Calculated properties

an intermediate of the gas-phase oxidative addition Ni(CO)3 + SiH2Cl2 → Ni(SiH2Cl)Cl(CO)3, singlet, with both the old and the new bonds, off the path
functional: ωB97X-D3(BJ)
Si–Cl separation for the bond that undergoes scission in the reaction: 2.33 Å
Si-Cl Mayer bond order (bond broken by the reaction): 0.62
distance between the Ni and Si atoms that become bonded in the reaction: 2.31 Å
bond order (Mayer) of the Ni–Si bond formed on going from reactants to products: 0.60
distance between the Ni and Cl atoms that become bonded in the reaction: 2.27 Å
bond order (Mayer) of the Ni–Cl bond formed on going from reactants to products: 0.54

4H-SiC [P63mc], P on C's site next to a vacancy of C, 4H polytype, charge 0, spin 1/2, on the hexagonal site of C and the quasi-cubic site of C, about Cs symmetry, nucleus: P with 4 Si at 2.14 to 2.26 Å, part of the defect, 3.4 Å from the atom with the most spin
functional: r2SCAN on HSE06 geometries
remark: this charge is never the stable one
net spin within the atom's Voronoi cell: 0.006 electrons

a-In-Ga-O (cation ratio In:Ga = 1:1), metal atom (of those within 4 Å) whose 1s level changes most at an O vacancy (charge +2)
functional: LAK on r2SCAN geometries
remark: such values missed their lab check; a learned potential made the glass; some sites include a lasting rearrangement of the glass
site-averaged magnitude of the ⁷¹Ga NMR quadrupolar coupling C_Q (6 such Ga sites): 18.3 MHz
lower end of the range of unsigned ⁷¹Ga quadrupole couplings C_Q at 6 such gallium sites: 7.9 MHz
maximum absolute ⁷¹Ga quadrupolar coupling constant C_Q among 6 sites where that atom is Ga: 25.6 MHz
1σ scatter in the magnitude of C_Q(⁷¹Ga) over 6 sites occupied by Ga: 8.0 MHz

gas-phase oxidative addition Pt(CH3)2(cod) + Si2H6 → Pt(SiH3)2(CH3)2(cod), cod: 1,5-cyclooctadiene
functional: transition-state theory with Eckart tunneling on ωB97M-V//ωB97X-D3(BJ)
remark: this method missed its lab check on rates; may be far slower at low pressure
log₁₀ of the rate coefficient in cm³ molecule⁻¹ s⁻¹ at 100 °C in the high-pressure limit: -25.9
log₁₀ of the rate coefficient in cm³ molecule⁻¹ s⁻¹ at 200 °C in the high-pressure limit: -23.8
log₁₀ of the rate coefficient in cm³ molecule⁻¹ s⁻¹ at 300 °C in the high-pressure limit: -22.3
log₁₀ of the rate coefficient in cm³ molecule⁻¹ s⁻¹ at 400 °C in the high-pressure limit: -21.3